Computed values

r2SCAN molecular dynamics gives a recoiling N atom in Si3N4 (β-Si3N4 structure, off the threefold axes, bonded to 3 Si, 182-atom cell at 0 K, kicked about 3° off the line of one of its bonds, away from that neighbour, 54° from pointing at a bonded neighbour, 93° from the c axis, on a line that passes 0.2 Å from the N atom 4.2 Å ahead) a peak kinetic energy of the most energetic secondary recoil for a primary recoil of 11.9 eV of 1.1 eV, a peak kinetic energy of the most energetic secondary recoil for a primary recoil of 14.3 eV of 1.3 eV, a peak kinetic energy of the most energetic secondary recoil for a primary recoil of 17.2 eV of 1.4 eV, a peak kinetic energy of the most energetic secondary recoil for a primary recoil of 18.8 eV of 1.5 eV and a peak kinetic energy of the most energetic secondary recoil for a primary recoil of 20.6 eV of 1.4 eV.